{"compound": "RbNa2LaI6", "space_group": "R3, no. 146", "method": "r2SCAN", "ε(0)": 7}
{"compound": "Ba2GaVO6", "space_group": "Fm-3m, no. 225", "method": "PBEsol", "remark": "doubtful: two programs disagree under PBEsol", "ε(0)": 79}
{"compound": "KSrRhH6", "space_group": "F-43m, no. 216", "system": "(110) in-plane biaxial strain of +3%", "method": "r2SCAN", "ε(0)": 8}
{"compound": "BaSnN2", "space_group": "I-42d, no. 122", "method": "PBEsol", "ε(0)": 19}
{"compound": "LiZnPO4 (lithium zinc phosphate)", "space_group": "I-4, no. 82", "method": "r2SCAN", "ε(0)": 6}
{"compound": "KTlS", "space_group": "P3m1, no. 156", "method": "PBEsol", "ε(0)": 10}
{"compound": "BaSrS2O8", "space_group": "R-3, no. 148", "method": "PBEsol", "ε(0)": 9}
{"compound": "RbHS (rubidium hydrosulfide)", "space_group": "P21/m, no. 11", "method": "r²SCAN+D3(BJ)-ATM", "ε(0)": 6}